Computed values

[LAK on r2SCAN geometries] low-density a-InGaZnO4 (ρ = 4.75 g/cm³), O atom (bonded to 1 In, 1 Ga and 1 Zn; 3.60 Å from the defect) at an O vacancy holding one H (charge +1; as H on metal; the missing O was bonded to 2 In and 1 Zn; nearest metals In at 2.1 Å, Zn at 2.5 Å, In at 2.6 Å, Zn at 2.9 Å and Zn at 3.7 Å) (remark: such values missed their lab check; a learned potential made the glass): ¹⁷O quadrupole coupling C_Q (eQV_zz/h) = 5.36 MHz